- ZrSe₂ (space group #225): DFT-LDA ⟨v_F⟩ 3.272 10⁵ m/s, elastic constant C11 173.4 GPa, elastic constant C12 61.54 GPa, elastic constant C44 -13.68 GPa